Simulation summary

* the reaction CH3CH* → CH2CH* + H* on Ir(100): harmonic transition-state theory on RPBE//rev-vdW-DF2 log10 of the forward rate constant in s⁻¹ (200 °C) 6.4, log10 of the forward rate constant in s⁻¹ (300 °C) 7.5, log10 of the forward rate constant in s⁻¹ (400 °C) 8.3, log10 of the backward rate constant in s⁻¹ (300 °C, per site at unit coverages) 4.2